Computed values

Formula & Case & Method & Remark & Energy change from the stoichiometric interface (relative to O2 at 0 K, uncorrected) [eV per O added] \\
\hline
orthorhombic (Pca2_1) ZrO2(001) ferroelectric capacitor with Ti-terminated TiN(111) electrodes at zero bias & 8 cation planes thick, rock-salt TiN strained to fit the film, abrupt single-domain model, polarization counted from cubic fluorite, with 1 O added for each outermost cation at its top interface, polarized away from the top interface & LDA on r2SCAN+rVV10 geometries & not checked against measurements; includes any change in the interface's reconstruction & -5.32 \\
orthorhombic (Pca2_1) HfO2(001) ferroelectric capacitor with Ti-terminated TiN(111) electrodes at zero bias & 8 cation planes thick, rock-salt TiN strained to fit the film, abrupt single-domain model, polarization counted from cubic fluorite, with 1 O added for each outermost cation at its top interface, polarized away from the top interface & PBEsol on r2SCAN+rVV10 geometries & not checked against measurements; includes any change in the interface's reconstruction & -4.81 \\
RuAl(110)/FE-Hf0.5Zr0.5O2(001) (Pca2_1)/RuAl(110) junction at zero bias (short circuit) & 8 cation planes thick, ordered alloy, CsCl-type RuAl strained to fit the film, abrupt single-domain model, polarization counted from cubic fluorite, with 1 O added for each outermost cation at its top interface, polarized away from the top interface & spin-polarized r2SCAN+rVV10 on geometries relaxed without spin & not checked against measurements; an electrode reconstructed; includes any change in the interface's reconstruction & -3.63 \\